At the r²SCAN+rVV10 level, ThAuSn in P6₃mc shows a calculated band gap of 0.00 eV.
At the r2SCAN level, PbHgF₆ in R-3 shows a calculated band gap of 1.90 eV.
According to HSE06, Rb₂AgSbCl₆ in P2₁/c has a calculated band gap of 2.50 eV.
According to HSE06, MgGeS₃ in Cc has a calculated band gap of 3.32 eV.